Calculated properties

We ran r2SCAN on AlHgRbSe3(010) surface (P21/c) and found that its surface formation energy is 0.11 J m⁻².
When O6SbScTi(100) surface (P42nm) is calculated with r2SCAN, the surface formation energy is 1.17 J m⁻².
We ran r2SCAN on the (10-2) surface of BiPt5Se3 (Pc) and found that its surface formation energy is 0.64 J m⁻².
We ran r²SCAN+rVV10 on chalcopyrite GeSb2Zn(102) surface and found that its surface formation energy is 0.73 J m⁻².
We ran r2SCAN on Bi2Cs3NbO12V2(110) surface (C2/c) and found that its surface formation energy is 0.34 J m⁻².
We ran r2SCAN on Cu5PdZn6(10-18) surface (P-3m1) and found that its surface formation energy is 1.43 J m⁻².
When Li3O12SrTa4(100) surface (Im-3) is calculated with r²SCAN+rVV10, the surface formation energy is 1.50 J m⁻².
When chalcopyrite lithium gallium ditelluride(211) surface (I-42d) is calculated with r²SCAN+rVV10, the surface formation energy is 0.53 J m⁻².
We ran PBEsol on H3Pd4(110) surface (Cmmm) and found that its surface formation energy is 1.04 J m⁻².
When α-sodium vanadium trioxide(110) surface (same orientation, cut at a different position) is calculated with r2SCAN, the surface formation energy is 0.40 J m⁻².
When Ge2I2Te(01-18) surface (R-3m) is calculated with r2SCAN, the surface formation energy is 0.08 J m⁻².
We ran r2SCAN on CuLiSb(10-13) surface (P-6m2) and found that its surface formation energy is 0.61 J m⁻².
We ran r2SCAN on the (10-17) surface of CaY4ReIr2AlH24 (R3m) (remark: may be polar) and found that its surface formation energy is 0.70 J m⁻².
When Bi2MoTe2(11-23) surface (R-3m) is calculated with r²SCAN+rVV10 (remark: perhaps lowered by a distortion), the surface formation energy is 0.57 J m⁻².
When BiLaSn(150) surface (Cmcm) is calculated with r2SCAN, the surface formation energy is 0.75 J m⁻².
When BMn2Re(041) surface (Cmcm) is calculated with r2SCAN, the surface formation energy is 2.58 J m⁻².
We ran r2SCAN on B2Ba2HgO6(101) surface (Pnnm) and found that its surface formation energy is 0.27 J m⁻².
We ran r2SCAN on CCr2PrSi2(113) surface (P4/mmm) and found that its surface formation energy is 1.58 J m⁻².
When InK5Se4(10-2) surface (P21/c) is calculated with r²SCAN+rVV10, the surface formation energy is 0.34 J m⁻².
We ran PBEsol on La2N4SSi2(10-1) surface (P21) and found that its surface formation energy is 1.05 J m⁻².
When ordered Hg0.25Zn0.75Se(210) surface (Pmn21) is calculated with r²SCAN+rVV10, the surface formation energy is 0.43 J m⁻².
We ran r2SCAN on In2Lu2SeTe3(0001) surface (R3m) (remark: may be polar) and found that its surface formation energy is 0.38 J m⁻².
We ran r2SCAN on B2MgO6Ti(10-14) surface (R-3) and found that its surface formation energy is 0.95 J m⁻².
We ran r2SCAN on the (10-1) surface of Cu3AlGeS5 (P21) (remark: may be polar) and found that its surface formation energy is 0.40 J m⁻².